Computed values

We ran r2SCAN+rVV10 on a tetragonal PbZr0.5Ti0.5O3(001) thin film (space group P4mm) with nickel (001) top and bottom electrodes shorted together (17 cation planes thick, ending in (Zr,Ti)O2, ordered alloy, fcc Ni strained to fit the film, abrupt single-domain model, at the interface that the polarization points toward) (remark: not checked against measurements) and found that its areal density of contacts from the film's Ti to the electrode's Ni is 12.6 per nm², its shortest length of contacts from the film's Ti to the electrode's Ni is 2.59 Å and its mean length of contacts from the film's Ti to the electrode's Ni is 2.60 Å.